1. trigonal La3Rh9B2Sb in #164, substitutional chlorine on the boron site, 1/4 substitution: DFT-r2SCAN lattice parameter a 5.831 Å, unit-cell parameter c 9.264 Å, average nearest-neighbor distance at the 6-coordinate dopant site 2.395 Å, ΔV/V (per-atom volumes) 3.637 %